## orthorhombic strontium rhodium antimonide (Sr3Rh2Sb2) (space group Pbcm)
r²SCAN, harmonic results
root-mean-square displacement of Sb along one axis at 298 K by r2SCAN: 0.089 Å

## tetragonal thulium iron silicide (TmFe2Si2) (space group I4/mmm)
r2SCAN meta-GGA results
volume: 15.2 Å³/atom

## hexagonal vanadium rhenium germanide (V3Re2Ge) (space group P63/mmc)
r2SCAN meta-GGA results
formation energy: -0.15 eV/atom

## calcite-type ScBO3 (space group R-3c), wavelength: 150, thickness: 2000, diameter: 50, bias: 3, gap: HSE06, bands: semilocal
HSE06, without spin-orbit coupling results
computed band gap in the photodiode: 6.30 eV